First-principles data

1. trigonal Hf2N2Te (P-3m1), (10-12) surface plane: GGA-PBEsol work function 4.63 eV